Re₃TaC₂ in P6̄m2 by DFT (r2SCAN) → enthalpy of formation -0.14 eV per atom
Ga₂IrLi₄ in R3̄m by DFT (r2SCAN) → enthalpy of formation -0.38 eV per atom
Ni₂Pr₂O₇ in Fd3̄m by DFT (r2SCAN) → enthalpy of formation -2.03 eV per atom
Cu2ZnSiSe2S2 in C2 by DFT (r2SCAN) → enthalpy of formation -0.58 eV per atom